[HSE06 on r2SCAN geometries] substitutionally Ga-doped MgZnO2 (Pmc21, 6.25% of Mg sites, 1.3×10²¹ cm⁻³), ordered alloy, periodic array of neutral dopants, at the undoped r2SCAN lattice, no spin-orbit coupling (remark: not checked against measurements): height of the Fermi level above the conduction band bottom = 1.123 eV